[DFT-PBE] rutile O2Ti (space group P42/mnm), (001)-oriented surface, 5.9 Å film: E_vac − E_CBM = 4.20 eV; vs measured: O2Ti (rutile, P42/mnm): electron affinity 3.9 eV (approximate)
[r²SCAN+D3(BJ)-ATM] MgTiO3, sheet: E_vac − E_CBM = 1.44 eV
[HSE06@PBE] Ga2SeTe (space group R3m), ultrathin sheet, 2 layers (remark: doubtful): E_vac − E_CBM = 4.24 eV
[HSE06@PBE] Ga3InS2Se2 (space group Pm), ultrathin sheet, 1 layer: E_vac − E_CBM = 3.63 eV
[HSE06@PBE] 3C-CSi, (110)-oriented surface, 9.3 Å film, hydrogen-capped: E_vac − E_CBM = 2.72 eV
[DFT (LDA)] In4SSeTe2 (space group Pm), ultrathin sheet, 2 layers: E_vac − E_CBM = 4.77 eV
[DFT (LDA)] GeSeSnTe (space group Pm), ultrathin sheet, 1 layer (remark: doubtful): E_vac − E_CBM = 3.61 eV
[DFT-PBE] F6K2Pt (space group P-3m1), (10-10)-oriented surface, 15.3 Å film: E_vac − E_CBM = 3.37 eV